DFT results

* Sr2Cu3Al (Cm): PBEsol B0 47 GPa
* tetragonal Mg5Co intermetallic (P4/mmm): EAM (force field) (remark: doubtful: it relaxed to a cell whose proportions differ from the given one's by over 8%) elastic constant C44 27.99 GPa, ν (Hill average) 0.315, polycrystalline longitudinal elastic wave velocity vl 5.297 km s⁻¹, speed of sound (shear waves, polycrystal) 2.754 km s⁻¹, Debye temperature (elastic) 334.1 K